Calculated properties

Q: What does harmonic transition-state theory on RPBE//rev-vdW-DF2 give for the reaction IrO(Cp)* → IrO* + (Cp)* on Ir(111)?
A: The 200 °C forward rate constant, log10(k/s⁻¹) is 7.5, the 300 °C forward rate constant, log10(k/s⁻¹) is 8.4, the 400 °C forward rate constant, log10(k/s⁻¹) is 9.1 and the log10 kb (s⁻¹ per site, unit coverages) at 300 °C is 2.4.

Task: estimate the harmonic transition-state theory on RPBE//rev-vdW-DF2 result for Ru(C2H5)Cl3(ads) → Ru(C2H4)Cl3(ads) + H(ads) on Al-terminated RuAl(100).
Answer: 200 °C forward rate constant, log10(k/s⁻¹) -3.0, 300 °C forward rate constant, log10(k/s⁻¹) -0.2 and 400 °C forward rate constant, log10(k/s⁻¹) 1.7

Q: What does harmonic transition-state theory on rev-vdW-DF2 give for Al(CH3)2F(a) → Al(CH3)2(a) + F(a) on the Rh(111) facet (remark: this method missed its lab check on barriers)?
A: The 200 °C forward rate constant, log10(k/s⁻¹) is -2.2, the 300 °C forward rate constant, log10(k/s⁻¹) is 0.5, the 400 °C forward rate constant, log10(k/s⁻¹) is 2.4, the log10 kb (s⁻¹ per site, unit coverages) at 300 °C is 11.9 and the log10 of the reactive sticking probability at 300 °C is -0.6.

Q: What does harmonic transition-state theory on optB88-vdW//rev-vdW-DF2 give for the surface reaction SiHCH2CHCH2* → SiCH2CHCH2* + H* on the Si-terminated MnP-type RhSi(011) surface (axes b < a < c) (remark: the same calculation in rev-vdW-DF2 missed its lab check on barriers; the saddle has no imaginary mode on a rigid slab)?
A: The 200 °C forward rate constant, log10(k/s⁻¹) is 8.7, the 300 °C forward rate constant, log10(k/s⁻¹) is 9.6, the 400 °C forward rate constant, log10(k/s⁻¹) is 10.2 and the log10 kb (s⁻¹ per site, unit coverages) at 300 °C is 9.0.

Q: What does harmonic transition-state theory on rev-vdW-DF2 give for the reaction AlBrCl2* → AlCl2* + Br* on Al-terminated Al3Ti(110) (remark: this method missed its lab check on barriers)?
A: The 200 °C forward rate constant, log10(k/s⁻¹) is 11.0, the 300 °C forward rate constant, log10(k/s⁻¹) is 11.3, the 400 °C forward rate constant, log10(k/s⁻¹) is 11.5, the log10 kb (s⁻¹ per site, unit coverages) at 300 °C is 11.8 and the log10 of the reactive sticking probability at 300 °C is 0.0.

Q: What does harmonic transition-state theory on rev-vdW-DF2 give for CH3CH2CH2(a) → CH3CH2CH(a) + H(a) on the Ru(10-11) facet (remark: this method missed its lab check on barriers)?
A: The 200 °C forward rate constant, log10(k/s⁻¹) is 9.7, the 300 °C forward rate constant, log10(k/s⁻¹) is 10.3, the 400 °C forward rate constant, log10(k/s⁻¹) is 10.8 and the log10 kb (s⁻¹ per site, unit coverages) at 300 °C is 5.0.

Task: estimate the harmonic transition-state theory on RPBE//rev-vdW-DF2 result for F–Si bond cleavage in SiF* to form F* and Si* on Ni-terminated δ-Ni2Si(100) (axis convention b < a < c).
Answer: 200 °C forward rate constant, log10(k/s⁻¹) -1.7, 300 °C forward rate constant, log10(k/s⁻¹) 0.8 and 400 °C forward rate constant, log10(k/s⁻¹) 2.5

Q: What does harmonic transition-state theory on RPBE//rev-vdW-DF2 give for N2H4(a) → NH2NH(a) + H(a) on the Mo(321) facet?
A: The 200 °C forward rate constant, log10(k/s⁻¹) is 6.0, the 300 °C forward rate constant, log10(k/s⁻¹) is 7.2, the 400 °C forward rate constant, log10(k/s⁻¹) is 8.1, the log10 kb (s⁻¹ per site, unit coverages) at 300 °C is -2.5 and the log10 of the reactive sticking probability at 300 °C is -0.4.

Task: estimate the harmonic transition-state theory on optB88-vdW//rev-vdW-DF2 result for the reaction CH3CH2CHC* → CH3CHCHC* + H* on Ni/Si-terminated NiSi(111) (remark: the same calculation in rev-vdW-DF2 missed its lab check on barriers).
Answer: 200 °C forward rate constant, log10(k/s⁻¹) 1.8, 300 °C forward rate constant, log10(k/s⁻¹) 3.8, 400 °C forward rate constant, log10(k/s⁻¹) 5.2 and log10 kb (s⁻¹ per site, unit coverages) at 300 °C 3.6

Task: estimate the harmonic transition-state theory on RPBE//rev-vdW-DF2 result for the reaction CHNH2* → CHNH* + H* on Si-terminated ZrSi2(021) (axes c < a < b).
Answer: 200 °C forward rate constant, log10(k/s⁻¹) 5.6, 300 °C forward rate constant, log10(k/s⁻¹) 6.9, 400 °C forward rate constant, log10(k/s⁻¹) 7.8 and log10 kb (s⁻¹ per site, unit coverages) at 300 °C 3.0

Task: estimate the harmonic transition-state theory on r2SCAN+rVV10//rev-vdW-DF2 result for the CHCCHO* + O* → CHCCO* + OH* step on the (111) surface of Cu (remark: the same calculation in rev-vdW-DF2 missed its lab check on barriers).
Answer: log10 of the forward rate coefficient in s⁻¹ per surface site at 200 °C, for unit coverages of the reactants 2.4, log10 of the forward rate coefficient in s⁻¹ per surface site at 300 °C, for unit coverages of the reactants 4.4, log10 of the forward rate coefficient in s⁻¹ per surface site at 400 °C, for unit coverages of the reactants 5.8 and log10 kb (s⁻¹ per site, unit coverages) at 300 °C 1.9

Task: estimate the harmonic transition-state theory on optB88-vdW//rev-vdW-DF2 result for the loss of one ligand from Pt(acac)2* to give Pt(acac)* + acac* on Pt(111) (acac: acetylacetonate) (remark: the same calculation in rev-vdW-DF2 missed its lab check on barriers; DFT didn't follow the whole path; the saddle is mainly another motion than the bond's breaking).
Answer: 200 °C forward rate constant, log10(k/s⁻¹) 4.0, 300 °C forward rate constant, log10(k/s⁻¹) 5.9, 400 °C forward rate constant, log10(k/s⁻¹) 7.3, log10 kb (s⁻¹ per site, unit coverages) at 300 °C 9.0 and log10 of the reactive sticking probability at 300 °C 0.0

Task: estimate the harmonic transition-state theory on r2SCAN+rVV10//rev-vdW-DF2 result for COOH* → CO* + OH* on Si-terminated tetragonal MoSi2(112) (remark: the same calculation in rev-vdW-DF2 missed its lab check on barriers).
Answer: 200 °C forward rate constant, log10(k/s⁻¹) 5.5, 300 °C forward rate constant, log10(k/s⁻¹) 7.0, 400 °C forward rate constant, log10(k/s⁻¹) 8.1 and log10 kb (s⁻¹ per site, unit coverages) at 300 °C -1.0

Task: estimate the harmonic transition-state theory on rev-vdW-DF2 result for the fragmentation of adsorbed Al(CH3)3Br into Al(CH3)2Br and CH3 adspecies on Al-terminated Al3Ta(110) (remark: this method missed its lab check on barriers).
Answer: 200 °C forward rate constant, log10(k/s⁻¹) 8.5, 300 °C forward rate constant, log10(k/s⁻¹) 9.3, 400 °C forward rate constant, log10(k/s⁻¹) 9.8 and log10 kb (s⁻¹ per site, unit coverages) at 300 °C 4.2

Task: estimate the harmonic transition-state theory on rev-vdW-DF2 result for *SiH3SiHSiH3 → *SiH3SiH + *SiH3 on the Si-terminated (111) facet of C54-TiSi2 (remark: this method missed its lab check on barriers; the saddle has no imaginary mode on a rigid slab).
Answer: 200 °C forward rate constant, log10(k/s⁻¹) 9.1, 300 °C forward rate constant, log10(k/s⁻¹) 9.3, 400 °C forward rate constant, log10(k/s⁻¹) 9.5 and log10 kb (s⁻¹ per site, unit coverages) at 300 °C 8.5

Task: estimate the harmonic transition-state theory on rev-vdW-DF2 result for the reaction Ti(NH3)CpCl3* → Ti(NH3)CpCl2* + Cl* on N/Ti-terminated TiN(100) (remark: this method missed its lab check on barriers).
Answer: 200 °C forward rate constant, log10(k/s⁻¹) 7.4, 300 °C forward rate constant, log10(k/s⁻¹) 8.4, 400 °C forward rate constant, log10(k/s⁻¹) 9.1 and log10 kb (s⁻¹ per site, unit coverages) at 300 °C 8.4

Task: estimate the harmonic transition-state theory on RPBE//rev-vdW-DF2 result for SiHBr(a) → SiBr(a) + H(a) on the W(110) facet.
Answer: 200 °C forward rate constant, log10(k/s⁻¹) 13.0, 300 °C forward rate constant, log10(k/s⁻¹) 13.0, 400 °C forward rate constant, log10(k/s⁻¹) 13.0 and log10 kb (s⁻¹ per site, unit coverages) at 300 °C 8.9

Task: estimate the harmonic transition-state theory on r2SCAN+rVV10//rev-vdW-DF2 result for the surface dissociation step Al(CH2CHCH2)I* + * → Al(CH2CHCH2)* + I* on Al/Ni-terminated NiAl(110) (remark: the same calculation in rev-vdW-DF2 missed its lab check on barriers; only an estimate, as no saddle converged).
Answer: 200 °C forward rate constant, log10(k/s⁻¹) 11.7, 300 °C forward rate constant, log10(k/s⁻¹) 11.9, 400 °C forward rate constant, log10(k/s⁻¹) 12.0 and log10 kb (s⁻¹ per site, unit coverages) at 300 °C 10.2

Task: estimate the harmonic transition-state theory on rev-vdW-DF2 result for Al(CH3)3* → Al(CH3)2* + CH3* on CH3-precovered, Al-terminated θ-CuAl2(001) (6.8 CH3/nm²) (slab area 1.46 × 10⁻¹⁴ cm² per cell) (remark: this method missed its lab check on clean surfaces' barriers; the surface itself rearranges; the layer rearranges into a higher form than its reference, and a lower one may exist).
Answer: 200 °C forward rate constant, log10(k/s⁻¹) -0.6, 300 °C forward rate constant, log10(k/s⁻¹) 1.4, 400 °C forward rate constant, log10(k/s⁻¹) 2.8, log10 kb (s⁻¹ per site, unit coverages) at 300 °C 8.4 and log10 of the probability of reaction per impinging gas molecule at 300 °C, provided the layer does not block it -11.7

Q: What does harmonic transition-state theory on optB88-vdW//rev-vdW-DF2 give for MoO2(NH2)Cl2* dissociation to MoO2(NH)Cl2* and H* on the Mo/N termination of β-Mo2N(001) (remark: the same calculation in rev-vdW-DF2 missed its lab check on barriers)?
A: The 200 °C forward rate constant, log10(k/s⁻¹) is -2.0, the 300 °C forward rate constant, log10(k/s⁻¹) is 0.7, the 400 °C forward rate constant, log10(k/s⁻¹) is 2.7 and the log10 kb (s⁻¹ per site, unit coverages) at 300 °C is 2.7.

Q: What does harmonic transition-state theory on optB88-vdW//rev-vdW-DF2 give for the reaction BC* → B* + C* on Al/Sc-terminated Al3Sc(111) (remark: the same calculation in rev-vdW-DF2 missed its lab check on barriers)?
A: The 200 °C forward rate constant, log10(k/s⁻¹) is 2.3, the 300 °C forward rate constant, log10(k/s⁻¹) is 4.2 and the 400 °C forward rate constant, log10(k/s⁻¹) is 5.5.